DFT results

[PBEsol] NbPd2 (space group Fmmm): V/N = 15.6 A^3/atom
[r2SCAN] Al2Ni3PdZr2 (space group P3m1): formation energy from the elements = -0.69 eV atom⁻¹
[MACE-MPA-0 (machine-learned potential)] Al2AuTi (space group P4/mmm): single-crystal elastic constant C44 = 85.30 GPa, polycrystalline Poisson's ratio ν (Hill average) = 0.275, isotropic aggregate VP = 5.359 km s⁻¹, vt (polycrystal) = 2.986 km s⁻¹, elastic Debye temperature θD = 395.7 K
[PBEsol] AlBeN2PSi (space group Cc): V/N = 11.3 A^3/atom